First-principles data

## platinum dialuminide (space group #225), F interstitial, under 1 bar each of HF and H2, if no compound forms
r²SCAN results
remark: not checked against measurements; a lower, broken-up form of the interstitial isn't counted
log₁₀ ceq (dissolved F atoms per host atom, T = 100 °C): -16.5
log₁₀ ceq (dissolved F atoms per host atom, T = 400 °C): -10.7
log₁₀ ceq (dissolved F atoms per host atom, T = 800 °C): -8.0

## Cl_O in amorphous In-Ga-Zn-O (In:Ga:Zn = 1:3:2)
r²SCAN results
remark: a learned potential made the glass; not checked against measurements
site-to-site standard deviation of the oxygen vacancy filling energy (from ½Cl2, charge 0 → +1, EF at the conduction band minimum): 0.51 eV
site-to-site standard deviation of the oxygen vacancy filling energy (from ½Cl2, charge +2 → +1, EF at the conduction band minimum): 0.53 eV

## rhombohedral InGaZnO4 (R3m) with Ce substituting for 25% of the Ga (3.1×10²¹ dopants per cm³), crystal with Ga and Zn in separate layers, periodic array of neutral dopants, at the undoped r2SCAN lattice, no spin-orbit coupling
LAK on r2SCAN geometries results
remark: not checked against measurements; dopant states pin the Fermi level, so the carrier count is an estimate
Fermi energy measured from the bottom of the conduction band for rigid filling of the undoped host bands with as many electrons: 0.680 eV
Fermi-level density of states N(EF) for the same number of electrons in rigid host bands: 1e+21 per eV per cm³

## gaseous tetrakis(ethylmethylamido)titanium (Ti(NEtMe)4), Ti atom (bonded to 4 N), isolated molecule
PBEsol ΔSCF on r2SCAN+rVV10 geometries results
remark: its calibration, in a metal, may not carry over; less sure for a transition metal in a compound
Ti 2p3/2 ionization potential (IP, relative to vacuum, aligned to one experimental line): 460.21 eV

## amorphous In-Zn oxide (In:Zn = 1:2), Zn atom (with a share of the trapped electrons; neighbours O at 1.95, 2.03 and 2.06 Å; nearest metal In at 2.62 Å; 2.6 Å from the defect) at interstitial H (charge -1; as a hydroxyl; nearest metals Zn at 2.5 Å, Zn at 2.5 Å, Zn at 2.6 Å, Zn at 2.6 Å and In at 2.7 Å)
r²SCAN results
remark: such values missed their lab check; a learned potential made the glass; it may ionize in a larger cell; metals trap two of the electrons, and in HSE06 such forms are almost never as stable as charge +1
⁶⁷Zn quadrupolar coupling constant C_Q: 17.8 MHz
EFG asymmetry parameter η: 0.84

## ScHCl2* + H* → ScCl2* + H2* step on the (111) surface of Al3Sc with mixed Al/Sc termination
RPBE//rev-vdW-DF2 results
remark: the saddle is only one stage's, and another may be higher; DFT didn't follow the whole path
activation energy relative to the separately adsorbed reactants: 0.85 eV

## elementary step CH3Br* + * → CH3* + Br* on C54-TiSi2(111) with Si termination
harmonic transition-state theory on optB88-vdW//rev-vdW-DF2 results
remark: the same calculation in rev-vdW-DF2 missed its lab check on barriers
log10(kf/s⁻¹) at 200 °C: 5.3
log10(kf/s⁻¹) at 300 °C: 6.7
log10(kf/s⁻¹) at 400 °C: 7.6
log10 of the backward rate constant in site⁻¹ s⁻¹ at 300 °C and unit coverages: -3.7
log10 of the reactive sticking coefficient at 300 °C: -5.1

## otherwise clean Si(001)-(2×1) surface, reaction AlCl2* → AlCl* + Cl* (decomposition of an adsorbed fragment; the group's Cl moves to a surface Si atom that is two bonds from its site, and its Al atom bonds to a surface Si atom that is three or more bonds from its site) at the two atoms of one dimer (Si-AlCl2 and Si-Cl), 2.36 nm² cell
r2SCAN+rVV10 results
remark: the surface rearranged as it relaxed
Cl–Si distance for the bond formed in the reaction, in the product: 2.12 Å
Al–Si distance for the bond formed in the reaction, in the product: 2.63 Å